First-principles data

double perovskite BaNdMn2O6 by HSE06 hybrid DFT (remark: 4f levels left out) -> computed gap of one spin 3.87 eV
Mn3FeN4 (#121) by HSE06 hybrid DFT -> computed gap of one spin 2.84 eV
PuZnPN (R-3m) by HSE06 hybrid DFT -> computed gap of one spin 1.72 eV
EuMo(PO4)2 (#2) by HSE06 hybrid DFT -> computed gap of one spin 5.55 eV